{"compound": "tetragonal gallium aluminum phosphide (Ga₄AlP₅)", "space_group": "I4̄m2", "method": "MACE-MPA-0+D3(BJ) (machine-learned potential)", "remark": "without LO-TO splitting", "highest zone-center phonon [cm⁻¹]": 446}
{"compound": "rhombohedral MgHgSeTe", "space_group": "R3m", "method": "SevenNet-0 (machine-learned potential)", "remark": "without LO-TO splitting", "highest zone-center phonon [cm⁻¹]": 251}
{"compound": "orthorhombic Nb₆AsP₅", "space_group": "Imm2", "method": "PET-OMAD-S (machine-learned potential)", "remark": "without LO-TO splitting", "highest zone-center phonon [cm⁻¹]": 391}
{"compound": "In6P5As", "space_group": "Cm", "method": "DFT (PBEsol)", "remark": "without LO-TO splitting", "highest zone-center phonon [cm⁻¹]": 334}
{"compound": "monoclinic cadmium zinc selenide (Cd₃ZnSe₄)", "space_group": "Cm", "method": "PET-OMAD-S+D3(BJ) (machine-learned potential)", "remark": "without LO-TO splitting", "highest zone-center phonon [cm⁻¹]": 209}
{"compound": "MoSiC2", "space_group": "P63mc", "method": "PET-OMAD-S (machine-learned potential)", "remark": "without LO-TO splitting", "highest zone-center phonon [cm⁻¹]": 782}
{"compound": "monoclinic hafnium vanadium carbide (Hf₂VC₃)", "space_group": "C2/m", "method": "PET-OMat-S (machine-learned potential)", "remark": "without LO-TO splitting", "highest zone-center phonon [cm⁻¹]": 741}
{"compound": "Ti2Ni2GeSi", "space_group": "P21/m", "method": "MACE-MPA-0 (machine-learned potential)", "remark": "without LO-TO splitting", "highest zone-center phonon [cm⁻¹]": 380}
{"compound": "Be3ZnO4", "space_group": "Amm2", "method": "MACE-MPA-0 (machine-learned potential)", "remark": "without LO-TO splitting", "highest zone-center phonon [cm⁻¹]": 879}
{"compound": "rhombohedral Al₄PAs₂Sb", "space_group": "R3m", "method": "MACE-MPA-0 (machine-learned potential)", "remark": "without LO-TO splitting", "highest zone-center phonon [cm⁻¹]": 393}
{"compound": "tetragonal Be-Fe-Ni compound BeFeNi₂", "space_group": "P4/mmm", "method": "SevenNet-0 (machine-learned potential)", "remark": "without LO-TO splitting", "highest zone-center phonon [cm⁻¹]": 514}
{"compound": "trigonal HfZr₂CN₂", "space_group": "P3̄m1", "method": "PET-OMat-S (machine-learned potential)", "remark": "without LO-TO splitting", "highest zone-center phonon [cm⁻¹]": 589}